Cu4TeS3 (P-3m1); r²SCAN+rVV10, from the Fermi surface; mean plasma frequency: 3.60 eV
lanthanum copper germanide (La₂CuGe₆) (Amm2, no. 38); r²SCAN, from the Fermi surface; mean plasma frequency: 3.55 eV
BaCu8As4 (I4/m); r²SCAN+rVV10, from the Fermi surface; mean plasma frequency: 3.24 eV
lanthanum magnesium germanide (La₂MgGe₂) (P4/mbm, no. 127); r²SCAN+rVV10, from the Fermi surface; mean plasma frequency: 2.24 eV
Ti₂AlC MAX phase; r²SCAN, from the Fermi surface; mean plasma frequency: 3.95 eV
titanium gallium oxide (Ti₂GaO) (P6₃/mmc, no. 194); r²SCAN+rVV10, from the Fermi surface; mean plasma frequency: 2.77 eV
LaFeGe3 (I4mm); r²SCAN, from the Fermi surface; mean plasma frequency: 3.31 eV
Nb₆Cu₄Ga₃ intermetallic (C2/m, no. 12); r²SCAN, from the Fermi surface; mean plasma frequency: 2.72 eV